Computed values

crystal & symmetry & case & measured & functional & longitudinal speed of sound in a polycrystal [km/s] & transverse speed of sound in a polycrystal [km/s] & elastic Debye temperature [K] \\
\hline
hawleyite (CdS) & - & - & CdS (P63mc): longitudinal speed of sound = 4.25 km/s (single crystal, low temperature, resonant Brillouin scattering), Debye temperature = 210 K (300 K); CdS (wurtzite, P63mc): transverse speed of sound = 1.84 km/s & DFT (PBEsol) & 4.193 & 1.893 & 217.9 \\
In2AlN3 & P-3m1 & +1.2% uniaxial strain along [0001] & - & DFT (PBEsol) & 6.870 & 3.952 & 583.4 \\